r2SCAN+rVV10 gives the band of the O-H stretch of OH bonded to Si (one mode per cell) at the reacting site before the step O-SiMe3* + AlMe3 → O-AlMe2* + SiMe4 (earlier: SiMe3(NMe2) binds at O-H and loses NMe2 as HNMe2) on α-cristobalite SiO2(101) surface with 4.9 single silanol groups per nm² (1.6 nm² cell) an average length of the stretching bonds of 0.963 angstrom and a Cartesian spring constant between the bonded atoms along the internuclear axis of 48.9 eV/Å².